Relaxed structures from a DFT study of an O vacancy near the interface of amorphous La2O3 on amorphous SiO2

They can include metastable forms and reference structures, such as a clean host or a free molecule. Learned potentials proposed many of the starting structures, and made any amorphous part.

A periodic cell (La36O123Si35, charge +2), relaxed in r2SCAN:
194
Lattice="11 0 0 0 11 0 0 0 26.0342" pbc="T T T"
O 4.496 5.827 0.003
Si 1.415 3.841 0.054
O 5.661 8.139 0.249
O 0.88 8.167 0.27
La 1.345 0.764 0.462
O 7.41 10.853 0.528
O 9.955 0.471 0.823
La 8.719 2.975 0.773
La 10.455 6.253 0.753
O 2.764 3.297 0.851
O 0.125 3.396 0.933
O 3.041 10.298 1.047
La 2.865 7.27 1.273
O 6.117 3.425 1.581
O 8.861 5.015 2.194
La 7.181 9.111 2.43
O 5.406 10.759 2.35
O 1.078 6.122 2.47
La 6.573 5.446 2.788
O 9.404 8.465 2.818
O 8.63 2.135 2.915
O 4.193 5.983 2.909
O 1.276 0.704 2.954
La 2.758 4.119 3.238
La 10.018 0.076 3.303
O 2.676 8.393 3.388
La 3.28 10.689 3.402
La 6.401 1.657 3.465
La 0.287 7.556 4.128
O 3.749 2.282 4.236
O 6.425 7.671 4.207
O 7.838 10.568 4.178
La 9.643 3.992 4.251
O 6.894 4.099 4.52
O 1.022 3.968 4.797
La 4.051 7.266 4.84
O 10.317 1.723 5.044
O 10.504 9.531 5.323
La 1.56 1.74 5.539
O 9.733 6.119 5.478
O 3.682 5.114 5.567
La 8.369 8.543 5.697
O 6.325 1.527 5.812
O 2.928 10.647 5.881
O 1.859 7.46 6.068
La 5.352 3.581 6.238
La 8.553 1.027 6.389
La 1.582 5.224 6.838
La 1.314 9.531 7.115
O 7.503 10.198 7.338
O 1.711 2.808 7.59
O 8.799 3.111 7.575
La 5.088 10.646 7.718
O 10.64 0.292 7.939
La 8.829 5.649 7.875
O 9.069 7.923 7.874
O 6.22 4.944 8.071
O 5.109 1.866 8.405
O 10.968 5.189 8.568
O 3.058 9.717 8.614
O 2.915 5.315 8.883
La 10.683 2.577 9.019
La 9.243 9.835 9.196
La 7.105 2.985 9.323
La 4.849 6.666 9.296
La 3.217 2.862 9.409
O 5.685 8.909 9.463
O 8.853 1.405 10.058
O 8.469 4.705 10.158
La 1.175 5.913 10.497
O 0.231 8.828 10.547
O 1.143 3.592 10.684
O 2.486 1.155 10.848
La 2.524 9.768 10.866
O 3.212 7.257 11.11
O 6.053 6.527 11.258
O 4.147 3.803 11.512
O 8.467 9.842 11.45
O 6.54 2.458 11.606
La 6.346 8.866 11.672
La 8.002 5.347 12.238
La 8.521 1.156 12.288
O 4.743 10.507 12.317
Si 5.351 3.177 12.432
La 1.96 2.552 12.581
O 10.601 6.259 12.654
La 10.238 8.77 12.707
La 4.22 6.115 12.903
O 0.014 1.419 13.056
O 1.882 5.054 13.126
O 1.504 9.638 13.136
O 4.564 2.031 13.331
O 8.847 3.351 13.276
O 5.921 4.428 13.272
O 8.111 7.644 13.343
Si 4.702 0.417 13.633
Si 0.535 5.624 13.829
O 5.623 7.759 13.928
O 9.498 10.672 14.07
O 3.325 0.158 14.452
O 6.089 0.24 14.507
Si 10.603 0.761 14.5
Si 7.085 7.764 14.614
Si 2.042 10.16 14.557
O 10.754 4.482 14.69
Si 9.46 3.478 14.76
O 0.945 6.83 14.893
O 0.881 0.078 15.264
O 9.956 2.032 15.331
O 3.497 6.311 15.439
O 2.518 8.866 15.42
O 7.348 9.129 15.457
O 7.4 6.547 15.644
O 8.281 4.082 15.709
Si 2.206 7.33 15.777
Si 6.665 10.522 15.873
O 5.638 4.731 16.199
Si 7.231 5.124 16.374
Si 4.221 5.368 16.621
O 7.74 0.452 16.653
O 5.399 10.271 16.852
O 3.098 4.251 16.954
O 2.054 7.265 17.386
O 0.939 2.859 17.739
O 4.463 6.369 17.867
Si 8.229 1.165 18.021
O 7.602 5.183 17.962
O 9.841 1.328 18.123
O 7.526 2.615 18.186
Si 2.35 3.503 18.184
Si 3.319 7.394 18.416
Si 5.151 9.87 18.395
O 3.887 8.884 18.48
O 3.377 2.357 18.664
Si 10.72 2.53 18.766
O 9.738 3.818 18.937
Si 8.119 3.956 18.889
O 6.499 9.148 18.987
O 4.803 0.199 19.254
O 7.791 0.348 19.337
O 1.937 4.534 19.374
Si 3.737 1.268 19.798
O 2.882 6.914 19.869
Si 7.566 9.894 19.961
O 0.351 2.15 20.222
O 9.021 9.206 20.191
O 2.4 0.489 20.273
O 7.573 4.09 20.408
Si 2.492 5.5 20.537
O 4.376 2.106 21.041
Si 1.077 0.975 21.082
O 3.803 4.76 21.115
O 0.317 8.197 21.146
O 0.001 10.787 21.19
Si 10.225 9.383 21.281
O 6.793 10.052 21.371
O 1.468 5.918 21.733
Si 4.368 3.478 21.891
Si 7.414 3.847 21.985
Si 1.319 7.48 22.198
O 2.842 8.104 22.22
O 5.845 3.832 22.409
O 1.629 1.497 22.523
O 8.021 2.42 22.497
O 9.514 9.323 22.726
O 8.072 5.069 22.803
Si 6.308 10.06 22.873
O 4.747 9.691 23.133
O 3.493 3.27 23.25
Si 3.851 8.358 23.432
O 6.419 0.531 23.543
O 0.775 7.765 23.699
Si 2.456 2.099 23.778
O 4.897 7.187 23.805
O 7.158 9.006 23.764
Si 7.568 1.659 23.863
Si 8.744 8.687 23.963
O 8.978 7.113 24.157
Si 8.261 5.658 24.289
O 8.836 0.893 24.547
O 1.357 2.846 24.739
O 0.933 10.335 24.725
O 3.371 1.219 24.791
O 2.992 8.635 24.799
Si 1.286 8.807 24.882
O 6.961 2.658 24.956
O 6.825 5.922 25.05
O 9.171 4.805 25.27
Si 5.5 6.853 25.299
O 9.207 9.347 25.363
La 4.9 3.574 25.691
O 1.464 5.407 25.807
Si 8.854 10.866 25.847
La 4.913 10.521 25.967

A periodic cell (La36O123Si35, charge +1, net moment 1 μB), relaxed in r2SCAN:
194
Lattice="11 0 0 0 11 0 0 0 26.0342" pbc="T T T"
Si 1.41 3.87 0.021
O 4.686 5.692 0.019
O 5.672 8.094 0.21
O 0.927 8.131 0.384
La 1.32 0.859 0.458
O 7.389 10.832 0.472
La 8.726 2.944 0.731
O 9.947 0.4 0.788
O 2.75 3.315 0.823
O 0.13 3.344 0.866
La 10.367 6.27 0.933
O 3.01 10.526 1.101
La 2.886 6.946 1.25
O 6.149 3.174 1.458
O 8.788 4.889 2.192
La 7.181 8.972 2.244
O 5.407 10.562 2.357
O 1.082 5.962 2.499
La 6.448 5.231 2.658
O 9.428 8.091 2.728
O 8.639 2.04 2.824
O 4.086 5.673 2.892
O 1.281 0.907 3.006
La 10.042 0.09 3.262
La 2.618 3.812 3.349
O 2.777 8.294 3.317
La 6.426 1.47 3.427
La 3.229 10.737 3.489
O 6.429 7.404 3.826
La 0.555 7.636 4.019
O 4.066 2.166 4.082
O 7.91 10.31 4.112
La 9.434 3.859 4.361
O 6.883 3.961 4.484
La 4.114 7.06 4.808
O 0.849 3.797 4.926
O 9.991 1.625 5.088
O 10.746 9.556 5.06
La 8.46 8.116 5.259
O 3.577 4.908 5.563
O 9.601 6.058 5.626
O 6.385 1.269 5.799
La 1.113 1.599 5.911
O 2.629 10.726 5.861
O 1.905 7.405 5.995
La 5.299 3.356 6.16
La 8.486 0.489 6.426
La 1.467 5.213 6.823
La 1.265 9.424 7.121
O 8.793 9.025 7.312
O 8.808 3.185 7.502
O 1.542 2.949 7.742
O 10.763 0.43 7.802
La 8.608 5.455 7.869
La 5.078 10.594 7.878
O 6.217 4.776 8.079
O 4.885 1.939 8.253
O 7.317 0.329 8.507
O 10.861 5.469 8.598
O 2.941 9.827 8.657
O 2.868 5.433 8.867
La 7.078 2.581 9.183
La 10.589 2.86 9.195
La 4.872 6.626 9.19
La 9.362 10.153 9.348
La 3.174 2.973 9.412
O 5.543 8.913 9.531
O 8.576 4.459 10.077
O 9.191 1.397 10.336
La 1.186 6.109 10.479
O 0.256 8.81 10.598
O 1.154 3.762 10.749
O 2.521 1.235 10.903
La 2.583 9.837 10.905
O 3.265 7.312 11.142
O 6.16 6.526 11.16
O 4.172 3.845 11.52
O 6.551 2.433 11.552
La 6.365 8.858 11.641
O 8.494 9.861 11.556
La 8.039 5.285 12.09
O 4.785 10.529 12.335
La 8.53 1.175 12.44
Si 5.395 3.19 12.389
La 1.989 2.634 12.602
O 10.677 6.289 12.656
La 10.261 8.783 12.778
La 4.266 6.117 12.86
O 0.071 1.494 13.146
O 6.006 4.434 13.213
O 1.964 5.103 13.223
O 1.52 9.714 13.185
O 4.613 2.069 13.327
O 8.884 3.401 13.308
O 8.17 7.559 13.346
Si 4.747 0.459 13.636
Si 0.588 5.671 13.854
O 5.668 7.755 13.887
O 9.586 10.707 14.162
O 3.385 0.203 14.48
O 6.141 0.296 14.511
Si 10.67 0.826 14.576
Si 7.125 7.748 14.582
Si 2.085 10.229 14.595
O 10.791 4.541 14.723
Si 9.495 3.542 14.788
O 0.964 6.903 14.91
O 0.957 0.161 15.343
O 9.969 2.093 15.383
O 3.532 6.381 15.442
O 7.399 9.152 15.367
O 2.553 8.929 15.457
O 8.306 4.142 15.728
O 7.385 6.606 15.71
Si 2.237 7.39 15.783
Si 6.709 10.517 15.845
O 5.641 4.76 16.191
Si 7.234 5.16 16.386
Si 4.233 5.417 16.615
O 7.775 0.419 16.671
O 5.438 10.226 16.808
O 3.094 4.312 16.94
O 2.076 7.304 17.394
O 0.954 2.9 17.73
O 4.476 6.392 17.884
Si 8.263 1.157 18.024
O 7.587 5.185 17.98
O 9.875 1.328 18.122
O 7.552 2.604 18.159
Si 2.363 3.553 18.172
Si 3.336 7.423 18.429
Si 5.184 9.884 18.365
O 3.915 8.911 18.495
O 3.4 2.405 18.625
Si 10.741 2.547 18.753
O 9.747 3.824 18.922
Si 8.126 3.947 18.876
O 6.53 9.173 18.973
O 4.842 0.246 19.175
O 7.836 0.36 19.358
O 1.957 4.568 19.38
Si 3.78 1.309 19.744
O 2.886 6.955 19.883
Si 7.575 9.909 19.977
O 2.451 0.525 20.232
O 0.381 2.165 20.204
O 9.018 9.202 20.231
O 7.582 4.057 20.393
Si 2.515 5.534 20.549
Si 1.115 0.98 21.041
O 4.433 2.144 20.98
O 3.848 4.8 21.088
O 0.062 10.771 21.109
O 0.293 8.173 21.226
Si 10.243 9.401 21.299
O 6.753 10.066 21.36
O 1.498 5.922 21.762
Si 4.409 3.505 21.85
Si 7.45 3.787 21.969
Si 1.311 7.47 22.275
O 2.824 8.114 22.275
O 8.014 2.32 22.413
O 5.881 3.84 22.394
O 1.639 1.482 22.497
O 8.184 4.953 22.792
O 9.551 9.45 22.752
Si 6.304 10.026 22.878
O 3.504 3.278 23.181
O 4.753 9.646 23.172
Si 3.841 8.332 23.488
O 6.416 0.491 23.558
Si 2.462 2.127 23.735
O 7.181 8.943 23.696
Si 7.592 1.608 23.817
O 4.846 7.116 23.821
O 0.801 7.747 23.786
O 9.073 7.102 23.928
Si 8.774 8.669 23.907
Si 8.373 5.663 24.226
O 8.852 0.827 24.499
O 1.375 2.908 24.673
O 3.378 1.258 24.753
O 0.937 10.299 24.803
O 7.029 2.675 24.86
O 6.948 6.012 24.949
O 3.017 8.626 24.877
Si 1.302 8.778 24.994
O 9.246 4.874 25.287
Si 5.568 6.798 25.266
O 9.163 9.267 25.363
La 4.896 3.404 25.649
O 1.46 5.439 25.815
Si 8.842 10.816 25.811
La 4.847 10.475 26.015

A periodic cell (La36O123Si35, charge +1, net moment 1 μB), relaxed in r2SCAN:
194
Lattice="11 0 0 0 11 0 0 0 26.0342" pbc="T T T"
La 4.796 10.48 0.027
O 4.732 5.701 0.071
O 5.678 8.118 0.227
La 1.319 0.891 0.45
O 0.906 8.106 0.402
O 7.374 10.873 0.494
La 8.702 2.946 0.743
O 9.935 0.436 0.799
O 2.759 3.302 0.779
O 0.128 3.471 0.834
La 10.45 6.155 0.874
O 2.955 10.5 1.135
La 2.919 6.973 1.276
O 6.146 3.165 1.435
O 8.788 4.931 2.176
La 7.158 9.064 2.287
O 5.359 10.562 2.406
O 1.091 6.011 2.514
La 6.417 5.225 2.623
O 8.626 2.079 2.843
O 1.327 1.162 2.889
O 4.071 5.637 2.897
O 9.438 8.317 3.05
La 10.091 0.129 3.271
La 2.553 3.754 3.312
O 2.839 8.274 3.307
La 6.372 1.488 3.444
La 3.074 10.743 3.559
O 6.403 7.412 3.773
La 0.582 7.725 4.015
O 4.027 2.171 4.077
O 7.912 10.393 4.163
La 9.418 3.858 4.371
O 6.843 3.977 4.476
O 0.643 9.977 4.728
La 4.11 7.021 4.803
O 0.823 3.79 4.944
O 10.036 1.618 5.093
La 8.32 8.006 5.255
O 3.544 4.908 5.585
O 9.517 6.028 5.647
O 6.323 1.291 5.811
La 1.151 1.602 5.923
O 1.901 7.425 5.991
O 3.041 10.813 6.091
La 5.26 3.373 6.171
La 8.44 0.541 6.396
La 1.441 5.228 6.819
O 9.054 9.178 7.055
La 1.411 9.498 7.072
O 8.791 3.149 7.488
O 1.56 2.971 7.73
O 10.865 0.472 7.817
La 4.999 10.637 7.774
La 8.569 5.394 7.888
O 6.193 4.735 8.091
O 4.879 1.929 8.28
O 7.346 0.295 8.471
O 10.836 5.445 8.604
O 2.988 9.669 8.69
O 2.845 5.455 8.861
La 7.071 2.527 9.191
La 10.611 2.848 9.187
La 4.866 6.654 9.186
La 9.412 10.169 9.286
La 3.184 3.011 9.412
O 5.628 8.862 9.477
O 8.562 4.405 10.083
O 9.216 1.367 10.308
La 1.18 6.122 10.466
O 0.265 8.798 10.591
O 1.161 3.766 10.743
O 2.512 1.232 10.871
La 2.573 9.828 10.921
O 3.276 7.316 11.148
O 6.159 6.505 11.155
O 4.177 3.826 11.53
O 8.518 9.848 11.505
O 6.551 2.398 11.561
La 6.38 8.852 11.595
La 8.034 5.265 12.087
O 4.791 10.516 12.322
La 8.546 1.15 12.416
Si 5.4 3.166 12.396
La 1.994 2.624 12.588
O 10.682 6.277 12.65
La 10.254 8.768 12.757
La 4.273 6.108 12.855
O 0.08 1.473 13.136
O 6.015 4.412 13.214
O 1.968 5.087 13.225
O 1.515 9.686 13.188
O 4.612 2.048 13.332
O 8.887 3.376 13.295
O 8.168 7.553 13.324
Si 4.75 0.435 13.629
Si 0.59 5.655 13.85
O 5.667 7.748 13.874
O 9.584 10.694 14.147
O 3.385 0.174 14.468
O 6.141 0.272 14.509
Si 10.672 0.808 14.566
Si 7.125 7.736 14.564
Si 2.082 10.207 14.595
O 10.785 4.526 14.713
Si 9.495 3.521 14.777
O 0.963 6.881 14.914
O 0.955 0.142 15.338
O 9.974 2.075 15.374
O 3.534 6.37 15.444
O 7.406 9.13 15.365
O 2.549 8.912 15.464
O 8.301 4.115 15.715
O 7.389 6.581 15.679
Si 2.235 7.372 15.786
Si 6.711 10.494 15.842
O 5.639 4.747 16.187
Si 7.234 5.141 16.368
Si 4.232 5.406 16.615
O 7.771 0.397 16.676
O 5.44 10.197 16.805
O 3.091 4.303 16.942
O 2.075 7.285 17.397
O 0.948 2.894 17.728
O 4.476 6.376 17.888
Si 8.258 1.138 18.027
O 7.59 5.17 17.962
O 9.871 1.315 18.119
O 7.547 2.586 18.162
Si 2.357 3.546 18.172
Si 3.335 7.409 18.431
Si 5.184 9.866 18.362
O 3.913 8.896 18.497
O 3.391 2.394 18.622
Si 10.736 2.534 18.748
O 9.741 3.81 18.923
Si 8.12 3.935 18.867
O 6.527 9.159 18.98
O 4.84 0.235 19.163
O 7.84 0.343 19.366
O 1.953 4.558 19.384
Si 3.778 1.294 19.735
O 2.884 6.946 19.889
Si 7.566 9.895 19.991
O 2.45 0.508 20.226
O 0.38 2.149 20.198
O 9.005 9.185 20.264
O 7.572 4.058 20.382
Si 2.512 5.525 20.552
Si 1.113 0.963 21.032
O 4.433 2.13 20.971
O 3.846 4.787 21.087
O 0.058 10.756 21.106
O 0.288 8.162 21.251
Si 10.238 9.391 21.32
O 6.731 10.054 21.367
Si 4.41 3.49 21.84
O 1.503 5.914 21.773
Si 7.449 3.8 21.96
Si 1.313 7.46 22.294
O 2.825 8.108 22.298
O 8.031 2.343 22.416
O 5.879 3.827 22.39
O 1.638 1.462 22.488
O 8.159 4.993 22.768
O 9.559 9.458 22.781
Si 6.297 10.031 22.891
O 3.509 3.257 23.174
O 4.75 9.648 23.205
O 6.42 0.506 23.546
Si 3.836 8.333 23.517
Si 2.46 2.11 23.722
O 7.181 8.951 23.707
Si 7.595 1.621 23.812
O 0.804 7.729 23.806
O 4.837 7.115 23.857
Si 8.773 8.682 23.933
O 9.081 7.115 23.957
Si 8.37 5.673 24.215
O 8.846 0.837 24.506
O 1.368 2.909 24.646
O 3.362 1.242 24.752
O 0.913 10.283 24.827
O 7.031 2.69 24.852
O 3.007 8.63 24.904
O 6.957 6.027 24.957
Si 1.288 8.767 25.017
O 9.244 4.844 25.243
Si 5.583 6.815 25.294
O 9.139 9.286 25.395
La 4.906 3.421 25.618
O 1.534 5.453 25.771
Si 8.827 10.841 25.828
Si 1.442 3.884 26.01

A periodic cell (La36O123Si35, charge -1, net moment 1 μB), relaxed in r2SCAN:
194
Lattice="11 0 0 0 11 0 0 0 26.0342" pbc="T T T"
La 4.833 10.455 0.112
O 5.678 8.104 0.213
O 0.918 8.165 0.389
La 1.334 0.932 0.457
O 7.39 10.858 0.504
O 9.951 0.456 0.777
La 8.707 2.979 0.765
O 0.103 3.384 0.81
O 2.72 3.364 0.772
La 10.332 6.318 0.958
O 2.951 10.519 1.138
La 2.865 6.941 1.288
O 6.11 3.148 1.446
O 8.756 4.895 2.193
La 7.246 8.981 2.327
O 5.365 10.527 2.411
O 1.027 6.019 2.513
La 6.4 5.222 2.676
O 9.477 8.073 2.656
O 8.598 2.061 2.845
O 1.344 1.193 2.883
O 4.048 5.615 2.872
La 10.109 0.177 3.253
La 2.557 3.739 3.333
O 2.792 8.242 3.3
La 6.348 1.469 3.442
La 3.038 10.686 3.576
O 6.403 7.381 3.764
La 0.479 7.683 4.029
O 4.043 2.164 4.076
O 8.039 10.222 4.183
La 9.385 3.858 4.415
O 6.84 3.977 4.495
O 0.629 9.947 4.612
La 4.078 7.026 4.823
O 0.809 3.808 4.94
O 10.044 1.618 5.073
La 8.219 7.981 5.476
O 3.552 4.886 5.573
O 9.479 6.037 5.629
O 6.408 1.311 5.752
La 1.179 1.605 5.931
O 1.856 7.401 5.973
O 2.936 10.838 6.046
La 5.274 3.344 6.195
La 8.491 0.524 6.433
La 1.443 5.215 6.816
O 9.399 9.163 6.995
La 1.211 9.471 7.021
O 8.731 3.041 7.491
O 1.618 2.961 7.717
O 10.842 0.549 7.77
La 4.864 10.532 7.774
La 8.524 5.35 7.986
O 4.855 1.832 8.226
O 6.103 4.564 8.217
O 7.337 0.124 8.46
O 10.818 5.324 8.561
O 2.773 9.692 8.603
O 2.844 5.457 8.839
La 10.621 2.772 9.14
La 7.057 2.398 9.185
La 4.853 6.614 9.173
La 9.424 10.055 9.335
La 3.242 3.012 9.389
O 5.163 8.977 9.71
O 8.556 4.258 10.088
O 9.224 1.307 10.279
La 1.115 6.078 10.445
O 0.277 8.854 10.591
O 1.191 3.723 10.722
O 2.618 1.203 10.84
La 2.717 9.746 10.859
O 6.035 6.482 11.185
O 3.131 7.214 11.188
O 4.189 3.803 11.545
O 6.549 2.354 11.567
La 6.432 8.829 11.565
O 8.536 9.913 11.573
La 8.042 5.307 11.996
La 8.585 1.173 12.399
Si 5.424 3.156 12.404
O 4.872 10.501 12.375
La 2.04 2.564 12.541
O 10.747 6.249 12.664
La 10.29 8.758 12.715
La 4.263 6.083 12.836
O 0.078 1.496 13.124
O 6.045 4.405 13.209
O 1.573 9.72 13.164
O 8.91 3.436 13.284
O 1.986 4.983 13.325
O 4.64 2.05 13.361
O 8.208 7.537 13.354
Si 4.798 0.44 13.656
Si 0.617 5.623 13.883
O 5.691 7.752 13.863
O 9.616 10.692 14.165
O 3.44 0.173 14.506
O 6.184 0.312 14.556
Si 10.687 0.824 14.553
Si 7.141 7.732 14.559
Si 2.114 10.233 14.576
Si 9.49 3.544 14.772
O 10.756 4.574 14.794
O 0.997 6.88 14.92
O 0.994 0.188 15.316
O 9.974 2.09 15.362
O 7.417 9.122 15.381
O 3.565 6.409 15.461
O 2.542 8.941 15.48
O 8.279 4.092 15.729
O 7.378 6.586 15.7
Si 2.253 7.397 15.784
Si 6.743 10.493 15.851
O 5.637 4.743 16.209
Si 7.234 5.141 16.366
Si 4.244 5.432 16.62
O 7.808 0.377 16.705
O 5.467 10.205 16.819
O 3.09 4.342 16.954
O 2.093 7.308 17.402
O 0.968 2.905 17.737
O 4.493 6.394 17.903
Si 8.284 1.147 18.034
O 7.595 5.178 17.966
O 9.895 1.325 18.131
O 7.568 2.593 18.165
Si 2.369 3.573 18.177
Si 3.349 7.428 18.433
Si 5.201 9.885 18.37
O 3.931 8.915 18.515
O 3.412 2.427 18.625
Si 10.753 2.551 18.753
O 9.759 3.827 18.916
Si 8.136 3.947 18.863
O 6.541 9.183 19.001
O 4.852 0.259 19.164
O 7.86 0.372 19.384
O 1.952 4.577 19.394
Si 3.793 1.322 19.735
O 2.89 6.966 19.889
Si 7.583 9.925 20.004
O 2.461 0.539 20.218
O 0.387 2.172 20.208
O 9.022 9.207 20.251
O 7.601 4.068 20.382
Si 2.52 5.548 20.556
Si 1.128 0.987 21.039
O 4.452 2.155 20.968
O 3.86 4.81 21.074
O 0.08 10.771 21.102
O 0.288 8.175 21.24
Si 10.248 9.411 21.317
O 6.757 10.096 21.378
Si 4.424 3.516 21.839
O 1.514 5.939 21.776
Si 7.469 3.811 21.963
Si 1.316 7.489 22.295
O 2.821 8.146 22.279
O 8.034 2.348 22.412
O 5.895 3.86 22.37
O 1.656 1.49 22.486
O 8.194 4.989 22.772
O 9.554 9.486 22.764
Si 6.29 10.081 22.896
O 3.514 3.29 23.158
O 4.74 9.69 23.154
O 6.394 0.557 23.542
Si 3.836 8.379 23.497
Si 2.462 2.154 23.73
O 7.176 9.011 23.718
Si 7.589 1.647 23.822
O 4.843 7.162 23.814
O 0.802 7.771 23.796
O 9.047 7.144 23.907
Si 8.766 8.714 23.923
Si 8.362 5.697 24.218
O 8.829 0.835 24.496
O 1.363 2.968 24.618
O 3.364 1.297 24.762
O 7.041 2.732 24.847
O 0.932 10.33 24.789
O 6.926 6.035 24.912
O 3.015 8.664 24.882
Si 1.299 8.815 25.01
O 9.231 4.912 25.276
Si 5.554 6.82 25.264
O 9.164 9.3 25.377
La 4.881 3.413 25.658
O 1.428 5.492 25.79
Si 8.834 10.85 25.831
Si 1.38 3.923 26.012
O 4.669 5.706 26.027

A periodic cell (La36O123Si35, charge -2), relaxed in r2SCAN:
194
Lattice="11 0 0 0 11 0 0 0 26.0342" pbc="T T T"
La 4.848 10.447 0.133
O 5.674 8.094 0.201
O 0.919 8.18 0.357
La 1.338 0.932 0.463
O 7.395 10.854 0.501
O 9.955 0.465 0.772
La 8.699 2.988 0.778
O 0.095 3.374 0.803
O 2.709 3.361 0.772
La 10.318 6.35 0.942
O 2.946 10.497 1.124
La 2.844 6.966 1.296
O 6.109 3.17 1.45
O 8.754 4.902 2.194
La 7.27 8.973 2.36
O 5.363 10.53 2.406
O 0.999 6.052 2.509
O 9.502 8.087 2.542
La 6.404 5.24 2.707
O 8.583 2.061 2.846
O 4.044 5.623 2.848
O 1.338 1.182 2.865
La 10.106 0.18 3.255
La 2.568 3.758 3.342
O 2.774 8.244 3.3
La 6.333 1.478 3.454
La 3.019 10.663 3.576
O 6.409 7.387 3.78
O 4.04 2.172 4.072
La 0.406 7.668 4.058
O 8.054 10.179 4.213
La 9.383 3.873 4.42
O 6.844 3.987 4.504
O 0.623 9.935 4.581
La 4.046 7.036 4.829
O 0.805 3.841 4.931
O 10.059 1.638 5.05
O 3.559 4.88 5.549
O 9.427 6.081 5.609
La 8.134 8.014 5.602
O 6.436 1.334 5.737
La 1.204 1.616 5.917
O 1.839 7.396 5.966
O 2.926 10.835 6.016
La 5.283 3.344 6.216
La 8.531 0.558 6.463
La 1.472 5.209 6.829
O 9.466 9.207 6.979
La 1.189 9.483 7.019
O 8.73 2.975 7.507
O 10.881 0.587 7.711
O 1.661 2.956 7.704
La 4.864 10.505 7.792
La 8.542 5.34 8.023
O 4.86 1.829 8.217
O 6.114 4.558 8.208
O 7.318 0.099 8.451
O 10.823 5.252 8.532
O 2.75 9.731 8.592
O 2.854 5.449 8.837
La 10.64 2.727 9.124
La 7.064 2.371 9.196
La 4.879 6.613 9.158
La 3.258 3.01 9.398
La 9.399 9.977 9.358
O 5.097 8.981 9.736
O 8.562 4.211 10.086
O 9.222 1.285 10.263
La 1.084 6.057 10.444
O 0.287 8.944 10.58
O 1.197 3.717 10.728
O 2.63 1.207 10.843
La 2.715 9.732 10.853
O 5.981 6.462 11.211
O 3.066 7.202 11.209
La 6.453 8.803 11.54
O 6.549 2.352 11.582
O 4.191 3.795 11.56
O 8.525 9.941 11.608
La 8.044 5.331 11.963
La 8.6 1.182 12.388
Si 5.43 3.159 12.422
O 4.893 10.502 12.373
La 2.051 2.554 12.544
O 10.772 6.235 12.684
La 10.276 8.742 12.691
La 4.249 6.083 12.829
O 0.083 1.494 13.129
O 6.044 4.406 13.23
O 1.574 9.706 13.175
O 8.927 3.457 13.283
O 4.644 2.048 13.377
O 1.994 4.947 13.376
O 8.208 7.526 13.373
Si 4.806 0.436 13.652
Si 0.627 5.61 13.908
O 5.685 7.753 13.873
O 9.618 10.689 14.177
O 3.447 0.163 14.505
O 6.186 0.314 14.566
Si 10.688 0.82 14.554
Si 7.134 7.727 14.565
Si 2.116 10.229 14.578
Si 9.492 3.548 14.773
O 10.751 4.584 14.834
O 1.008 6.873 14.941
O 1.002 0.192 15.32
O 9.975 2.091 15.363
O 7.413 9.113 15.4
O 3.577 6.415 15.476
O 2.545 8.947 15.5
O 8.276 4.081 15.738
O 7.365 6.585 15.716
Si 2.261 7.4 15.793
Si 6.745 10.49 15.851
O 5.638 4.727 16.226
Si 7.234 5.134 16.366
Si 4.25 5.43 16.624
O 7.811 0.371 16.71
O 5.468 10.213 16.826
O 3.093 4.343 16.962
O 2.101 7.308 17.415
O 0.975 2.897 17.741
O 4.503 6.387 17.914
Si 8.289 1.146 18.03
O 7.6 5.177 17.969
O 9.9 1.321 18.133
O 7.574 2.592 18.164
Si 2.373 3.57 18.18
Si 3.36 7.424 18.439
Si 5.207 9.885 18.373
O 3.942 8.91 18.528
O 3.417 2.424 18.63
Si 10.757 2.547 18.753
O 9.765 3.824 18.915
Si 8.141 3.946 18.861
O 6.55 9.183 19
O 4.856 0.253 19.175
O 7.864 0.378 19.385
O 1.952 4.57 19.399
Si 3.795 1.318 19.74
O 2.897 6.96 19.892
Si 7.595 9.926 19.996
O 2.46 0.536 20.217
O 0.386 2.167 20.21
O 9.037 9.209 20.226
O 7.608 4.064 20.38
Si 2.525 5.542 20.557
Si 1.131 0.986 21.044
O 4.451 2.149 20.973
O 3.865 4.804 21.069
O 0.085 10.768 21.109
O 0.293 8.17 21.217
Si 10.253 9.405 21.306
O 6.784 10.094 21.377
Si 4.426 3.513 21.842
O 1.518 5.938 21.774
Si 7.473 3.815 21.961
Si 1.321 7.492 22.279
O 2.822 8.155 22.255
O 8.045 2.358 22.417
O 5.899 3.858 22.362
O 1.663 1.495 22.484
O 9.543 9.465 22.744
O 8.188 5.005 22.761
Si 6.292 10.092 22.887
O 4.739 9.704 23.109
O 3.513 3.296 23.157
O 6.393 0.572 23.523
Si 3.84 8.395 23.472
Si 2.464 2.158 23.736
O 7.171 9.029 23.725
Si 7.588 1.655 23.825
O 4.854 7.184 23.784
O 0.801 7.784 23.774
O 9.023 7.146 23.924
Si 8.759 8.719 23.923
Si 8.341 5.694 24.22
O 8.825 0.836 24.49
O 1.361 2.974 24.613
O 3.369 1.304 24.762
O 7.032 2.735 24.847
O 0.937 10.347 24.756
O 6.895 6.01 24.9
O 3.017 8.679 24.852
Si 1.304 8.834 24.985
Si 5.531 6.82 25.247
O 9.214 4.907 25.269
O 9.179 9.313 25.363
La 4.872 3.424 25.679
O 1.416 5.492 25.79
Si 8.838 10.854 25.831
Si 1.37 3.925 26.014
O 4.613 5.718 25.98
